- monoclinic gallium oxide, zinc incorporated on the gallium sublattice, charge +1, spin 1, on the Ga site with 4 O at a mean 1.84 Å, about Cs symmetry, nucleus: Ga with 4 O at 1.82 to 1.87 Å, 3.23 Å from the atom with the most spin: HSE06 (remark: the isotropic part lacks core polarization) smallest-magnitude principal value of the ⁶⁹Ga hyperfine tensor -28.9 MHz, ⁶⁹Ga A-tensor eigenvalue of intermediate magnitude -30.1 MHz, largest-magnitude principal value of the ⁶⁹Ga hyperfine tensor -30.3 MHz
- GaN (gallium nitride), cobalt incorporated on the gallium sublattice, charge 0, spin 2, about Cs symmetry, nucleus: Ga with 4 N at 1.94 to 1.96 Å, 3.18 Å from the atom with the most spin, mean of 2 alike: HSE06 (remark: the isotropic part lacks core polarization) smallest-magnitude principal value of the ⁶⁹Ga hyperfine tensor 0.68 MHz, ⁶⁹Ga A-tensor eigenvalue of intermediate magnitude -1.67 MHz, largest-magnitude principal value of the ⁶⁹Ga hyperfine tensor -2.53 MHz